DFT results

crystal, functional, remark, log10 of the upper-bound bimolecular rate constant in cm³/(molecule·s) at 100 °C (high-pressure limit), log10 of the upper-bound bimolecular rate constant in cm³/(molecule·s) at 200 °C (high-pressure limit), log10 of the upper-bound bimolecular rate constant in cm³/(molecule·s) at 300 °C (high-pressure limit), log10 of the upper-bound bimolecular rate constant in cm³/(molecule·s) at 400 °C (high-pressure limit)
the gas-phase ligand exchange In(CH3)3 + Al(N(CH3)2)3 → In(N(CH3)2)(CH3)2 + Al(N(CH3)2)2(CH3), collision-limit rate theory on PBE0-D3(BJ)//ωB97X-D3(BJ), "not checked against measurements; no saddle was found, and the real rate may be far lower; the pair may be trapped as a complex", -14.0, -12.9, -12.2, -11.7
exchange reaction IrCl(CO)3(g) + AlI3(g) → IrI(CO)3(g) + AlClI2(g), collision theory for hard spheres 5 Å across, "not checked against measurements; no saddle was found, and the real rate may be far lower; one step's saddle wasn't found in DFT", -9.8, -9.7, -9.7, -9.7
the gas-phase protolysis Rh(OH)Cl2 + H2O → Rh(OH)2Cl + HCl, collision-limit rate theory on PBE0-D3(BJ)//ωB97X-D3(BJ), "the same calculation in ωB97M-V missed its lab check on rates; no saddle was found, and the real rate may be far lower; a ground state's spin is unsure", -16.6, -15.2, -14.2, -13.5
the gas-phase ligand exchange ScBr3 + GeH4 → ScHBr2 + GeH3Br, collision-limit rate theory on ωB97M-V//ωB97X-D3(BJ), "not checked against measurements; no saddle was found, and the real rate may be far lower", -27.8, -23.5, -20.6, -18.6